Task: estimate the DFT (PBEsol) result for Lu2SrO4 (space group Cmcm).
Answer: wavenumber of the lowest-lying optical phonon at the Brillouin zone centre (negative if imaginary) 44.01 cm^-1, isotropic average of the lattice thermal conductivity tensor at 300 K 8.149 W/(m K) and mean κ_lat of the monoisotopic crystal at T = 300 K 8.165 W/(m K)

Q: What does DFT (PBEsol) give for AuNa4IBrCl (space group P2/m) (uniaxial ε_[001] = +1.6%, ε⊥ = 0)?
A: The wavenumber of the lowest-lying optical phonon at the Brillouin zone centre (negative if imaginary) is 30.76 cm^-1, the mean clamped-ion dielectric constant is 3.755 and the polarization-averaged long-wavelength refractive index is 1.938.

Q: What does rVV10 give for TaSe2 (space group R-3m) (uniaxial ε_[11-20] = -2.25%, ε⊥ = 0)?
A: The wavenumber of the lowest-lying optical phonon at the Brillouin zone centre (negative if imaginary) is 140.2 cm^-1.

Task: estimate the DFT (PBEsol) result for Ga2NAs (space group P-4m2).
Answer: wavenumber of the lowest-lying optical phonon at the Brillouin zone centre (negative if imaginary) 59.27 cm^-1

Task: estimate the HSE06 hybrid DFT result for La2SrS2H4 (space group I4/mmm) (cell parameters taken from SrAc2S2H4).
Answer: wavenumber of the lowest-lying optical phonon at the Brillouin zone centre (negative if imaginary) 68.32 cm^-1

Q: What does r2SCAN meta-GGA give for Cu2GeS3 (space group Imm2) (+2.4% uniaxial strain along [001])?
A: The wavenumber of the lowest-lying optical phonon at the Brillouin zone centre (negative if imaginary) is 69.23 cm^-1.

Task: estimate the DFT (PBEsol) result for AuZnRhSc (space group Pmmm).
Answer: wavenumber of the lowest-lying optical phonon at the Brillouin zone centre (negative if imaginary) 103.4 cm^-1, λep 0.282 and electron MFP at 300 K 9.800 nm

Task: estimate the HSE03 result for InCu4Sc (space group F-43m) (+2.4% [001] uniaxial strain).
Answer: wavenumber of the lowest-lying optical phonon at the Brillouin zone centre (negative if imaginary) 97.14 cm^-1

Task: estimate the r2SCAN meta-GGA result for Sn3Si7 (space group I-4m2).
Answer: wavenumber of the lowest-lying optical phonon at the Brillouin zone centre (negative if imaginary) 38.49 cm^-1

Task: estimate the r2SCAN meta-GGA result for AlGa5P4As2 (space group P3m1) (-1% [11-20] uniaxial strain).
Answer: wavenumber of the lowest-lying optical phonon at the Brillouin zone centre (negative if imaginary) 44.66 cm^-1

Task: estimate the MACE-MPA-0 (machine-learned potential) result for Ag2Zr8InMg (space group I4/mmm) (cell parameters taken from MgInZr8Cu2).
Answer: wavenumber of the lowest-lying optical phonon at the Brillouin zone centre (negative if imaginary) 72.01 cm^-1

Q: What does SevenNet-0 (machine-learned potential) give for AcAgPH (space group P4/nmm)?
A: The wavenumber of the lowest-lying optical phonon at the Brillouin zone centre (negative if imaginary) is 56.57 cm^-1.